LDA on r2SCAN+rVV10 geometries predicts that a vacancy of O at the 180° domain wall on (100) in polar orthorhombic (Pca21) Hf0.5Zr0.5O2 (with the tetragonal pattern reversed and the polar layers in register, cations ordered in planes that alternate along c, charge 0, defect at (0.25, 0.25, 0.25) of the non-polar parent's cell, 4-fold O site, one defect per 51 Å² of wall) (remark: not checked against measurements) has a defect–domain-wall binding energy (positive = attractive) of 0.105 eV and a defect energy offset between the two domains, magnitude of 0.037 eV.